First-principles data

PBEsol gives LaScAg2F8 in No. 139 (remark: doubtful: the cell and its end members may not have kept one structure) an energy of mixing from LaAgF4 and ScAgF4 in the P4/mmm structure of 12.19 meV/atom.